Calculated properties

With r2SCAN molecular dynamics, we obtain for one impact of a neutral 25 eV Ar atom on uncovered MgO(100) substrate (incident along the normal, aimed at a point 0.1 Å from the middle of the widest gap between the top atoms, on a line that passes 1.40 Å from O at the top and 1.45 Å from Mg at the top, slab at 0 K) (remark: the total energy wasn't well conserved; one trajectory, not a mean) a kinetic energy of the retained atoms at the end of the 236 fs run of 5.77 eV, an end-of-run PE gain (after 236 fs) of 5.48 eV and a dissipated energy E_diss from damping that mimics the surrounding solid (end of run, 236 fs) of 4.03 eV.
Calculations on one impact of a neutral 25 eV Cl atom on bare Cu(111) slab (incident along the normal, on a line that passes 0.71 Å from Cu at the top and 1.90 Å from Cu at the top, slab at 0 K) with r2SCAN molecular dynamics (remark: an atom too slow to escape was removed all the same; one trajectory, not a mean) yield a kinetic energy of the retained atoms at the end of the 530 fs run of 4.41 eV, an end-of-run PE gain (after 530 fs) of 5.50 eV and a dissipated energy E_diss from damping that mimics the surrounding solid (end of run, 530 fs) of 12.33 eV.
Calculations on one impact of a neutral 50 eV Ar atom on bare (100) face of Si with tilted dimers in p(2×2) periodicity (incident at 75° from the normal, on a line that passes 0.90 Å from Si at the top and 1.96 Å from Si 0.7 Å below the top, slab at 0 K) with r2SCAN molecular dynamics (remark: one trajectory, not a mean) yield a kinetic energy of the retained atoms at the end of the 573 fs run of 1.97 eV, an end-of-run PE gain (after 573 fs) of 2.55 eV and a dissipated energy E_diss from damping that mimics the surrounding solid (end of run, 573 fs) of 7.56 eV.
With r2SCAN molecular dynamics, we obtain for one impact of a neutral 25 eV He atom on rearranged form of amorphous Si3N4 with NH2 and NH (incident along the normal, on a line that passes 1.12 Å from N 4.2 Å below the top and 0.41 Å from Si 5.2 Å below the top, slab at 0 K) (remark: the pseudopotentials make the closest collision's repulsion too low; one trajectory, not a mean; a learned potential made the glass) a kinetic energy of the retained atoms at the end of the 116 fs run of 3.66 eV, an end-of-run PE gain (after 116 fs) of 5.70 eV and a dissipated energy E_diss from damping that mimics the surrounding solid (end of run, 116 fs) of 2.08 eV.
With r2SCAN molecular dynamics, we obtain for one impact of a neutral 25 eV Cl atom on amorphous SiO2 with 1.4 free OH per nm² (incident along the normal, on a line that passes 0.34 Å from O 0.6 Å below the top and 1.46 Å from Si 1.2 Å below the top, slab at 0 K) (remark: the slab is thin for this impact; one trajectory, not a mean; a learned potential made the glass) a kinetic energy of the retained atoms at the end of the 279 fs run of 5.90 eV, an end-of-run PE gain (after 279 fs) of 9.42 eV and a dissipated energy E_diss from damping that mimics the surrounding solid (end of run, 279 fs) of 5.22 eV.
Calculations on one impact of a neutral 15 eV Ar atom on amorphous Al2O3 with no surface termination (incident along the normal, aimed at a point 0.1 Å from the middle of the widest gap between the top atoms, on a line that passes 0.60 Å from O 1.6 Å below the top and 1.78 Å from Al 1.7 Å below the top, slab at 0 K) with r2SCAN molecular dynamics (remark: one trajectory, not a mean; a learned potential made the glass) yield a kinetic energy of the retained atoms at the end of the 252 fs run of 4.11 eV, an end-of-run PE gain (after 252 fs) of 4.57 eV and a dissipated energy E_diss from damping that mimics the surrounding solid (end of run, 252 fs) of 3.99 eV.
With r2SCAN molecular dynamics, we obtain for one impact of a neutral 15 eV Ar atom on uncovered TiN(100) substrate (incident along the normal, aimed at a point 0.1 Å from the highest atom, which is N, on a line that passes 0.10 Å from N at the top and 0.10 Å from Ti 2.2 Å below the top, slab at 0 K) (remark: one trajectory, not a mean) a kinetic energy of the retained atoms at the end of the 204 fs run of 3.28 eV, an end-of-run PE gain (after 204 fs) of 4.91 eV and a dissipated energy E_diss from damping that mimics the surrounding solid (end of run, 204 fs) of 2.07 eV.